Computed values

Task: estimate the optB88-vdW//r2SCAN+rVV10 result for the reaction MoF6 → MoF5* + F* at a full inhibitor layer of ethanol (bound by EtOH + OH* → C2H5O* + H2O; 3.4 per nm²), less one molecule per cell, on a-SiO2 slab with 4.1 surface OH per nm² (1.45 nm² cell) (remark: not checked against measurements; one patch of a glass that a learned potential made; the slab has a lower form).
Answer: transition-state energy (relative to the separated reactants) 0.51 eV and activation barrier (from the adsorbed state) 0.95 eV